When the (100) monoclinic YSc4N5 surface in C2/m, No. 12 (film 13.9 angstroms in thickness) is calculated with MACE-MPA-0 (machine-learned potential), the surface energy is 2.56 J/m2.

We ran r2SCAN on the (11-20) rhombohedral Cs4PBr surface in R-3m, No. 166 (film 9.4 angstroms in thickness) (remark: doubtful: it includes the strain energy of another functional's geometry) and found that its surface energy is 0.16 J/m2.

We ran PBE on the (11-20) hexagonal TaPbSe2 surface in P-6m2, No. 187 (film 3.4 angstroms in thickness) (remark: doubtful: it includes the strain energy of another functional's geometry) and found that its surface energy is 0.76 J/m2.

When the (110) tetragonal Zr2TiN3 surface in I4/mmm, No. 139 (film 9.0 angstroms in thickness) is calculated with PBE, the surface energy is 1.30 J/m2.

We ran WC on the (110) gamma-CuTi-type TiAg surface (film 6.1 angstroms in thickness) (remark: doubtful: it includes the strain energy of another functional's geometry) and found that its surface energy is 1.82 J/m2.

We ran PET-MAD-S 1.6 (machine-learned potential) on the (111) cubic Ag3Zn surface in Pm-3m, No. 221 (film 6.9 angstroms in thickness) and found that its surface energy is 0.90 J/m2.

When the (110) zinc blende indium antimonide surface (film 4.6 angstroms in thickness) is calculated with LDA, the surface energy is 0.45 J/m2.

When the (110) β-NiMn surface (film 4.1 angstroms in thickness) is calculated with PBEsol, the surface energy is 2.04 J/m2.

We ran rVV10 on the (10-10) hexagonal zirconium nitride surface in P63/mmc, No. 194 (film 11.0 angstroms in thickness) (remark: doubtful: it includes the strain energy of another functional's geometry) and found that its surface energy is 2.29 J/m2.

When the (100) surface of SnGeO4 in P-421m (6.9 Å film) is calculated with rigid-ion Morse (force field), the surface energy is 2.04 J/m2.

We ran LDA on the (001) orthorhombic nickel germanide surface in Pnma, No. 62 (film 8.6 angstroms in thickness) (remark: doubtful: it includes the strain energy of another functional's geometry) and found that its surface energy is 1.91 J/m2.

We ran r2SCAN+rVV10 on the (001) surface of rock-salt PbTe in Fm-3m (16.4 Å film) (remark: doubtful: it includes the strain energy of another functional's geometry) and found that its surface energy is 0.34 J/m2.

We ran TPSS on the (100) surface of ZrTiO4 in Pmma (7.8 Å film) (remark: doubtful: it includes the strain energy of another functional's geometry) and found that its surface energy is 0.71 J/m2.

We ran PBEsol on the (100) monoclinic barium carbonate surface in C2/m, No. 12 (film 6.7 angstroms in thickness) and found that its surface energy is 0.34 J/m2.

When the (11-20) rhombohedral Ge5Si2C3 surface in R3m, No. 160 (film 6.9 angstroms in thickness) is calculated with PBE, the surface energy is 0.59 J/m2.

We ran PET-MAD-S 1.6 (machine-learned potential) on the (100) tetragonal RhNiAs surface in P4/nmm, No. 129 (film 7.1 angstroms in thickness) and found that its surface energy is 1.59 J/m2.

We ran PBEsol on the (0001) rhombohedral Zr3CN surface in R-3, No. 148 (film 15.8 angstroms in thickness) and found that its surface energy is 2.98 J/m2.

We ran PBE+D3(BJ) on the (11-20) rhombohedral Sr2F3Cl surface in R3m, No. 160 (film 4.2 angstroms in thickness) (remark: doubtful: it includes the strain energy of another functional's geometry) and found that its surface energy is 0.50 J/m2.

We ran MACE-MPA-0 (machine-learned potential) on the (11-20) trigonal Co2Pd surface in P-3m1, No. 164 (film 6.6 angstroms in thickness) and found that its surface energy is 1.81 J/m2.

When the (001) monoclinic TiGe2O6 surface in C2, No. 5 (film 5.8 angstroms in thickness) is calculated with LDA (remark: doubtful: it includes the strain energy of another functional's geometry), the surface energy is 1.51 J/m2.

When the (110) CsCl-type YRh surface (film 9.6 angstroms in thickness) is calculated with PBE (remark: doubtful: it includes the strain energy of another functional's geometry), the surface energy is 1.22 J/m2.

Measurements on NbC (Fm-3m) find a mean surface energy of 2.35 J/m². When the (001) cubic niobium carbide surface (film 9.0 angstroms in thickness) is calculated with PBE, the surface energy is 1.43 J/m2.

We ran PET-MAD-S 1.6 (machine-learned potential) on the (0001) surface of RhRu2 in P-3m1 (13.2 Å film) and found that its surface energy is 2.86 J/m2.

We ran PET-MAD-S 1.6 (machine-learned potential) on the (11-20) trigonal InGaNAs surface in P3m1, No. 156 (film 5.6 angstroms in thickness) and found that its surface energy is 0.70 J/m2.